First-principles data

Calculations on the band of the umbrella of CH3 bonded to Si (3 modes per cell) at the reacting site after the step Si-H* + SiMe3(NMe2) → Si-SiMe3* + HNMe2 on (2×1)-reconstructed Si(100) surface with each dimer atom capped by a single H (1.2 nm² surface cell) with r2SCAN+rVV10 (remark: not checked against measurements; this method's intensities are noisy on Si and Ge, and weak ones by twofold or more; the product may have lower forms) yield a surface-normal component of the infrared intensity per cell of 6.3 km/mol.

With r2SCAN+rVV10, we obtain for the band of the antisymmetric C-H stretch of CH3 bonded to Si (6 modes per cell) at the reacting site after the step O-H* + SiMe3Cl → O-SiMe3* + HCl on amorphous SiO2 with 4.1 OH per nm² (1.5 nm² cell) (remark: not checked against measurements; one small patch, and a learned potential made the glass; the product may have lower forms) a surface-normal component of the infrared intensity per cell of 13 km/mol.